| compound | case | functional | remark | length of its Cl-Hf bond to the surface (before the kick) [Å] | Bader charge of the kicked Cl (before the kick) [e] | mean Bader charge of the Hf bonded to it (before the kick) [e] |
|---|---|---|---|---|---|---|
| amorphous HfO2 with 6.7 OH per nm², then modified (added HCl: 0.8 per nm²) | recoil ejection of Cl from the surface, 1.19 nm² slab at 0 K, Cl launched along the outward normal from 1.27 Å below the top atom, 1 bond to substrate Hf | DFT-r2SCAN | a learned potential made the glass | 2.61 | -0.75 | 2.62 |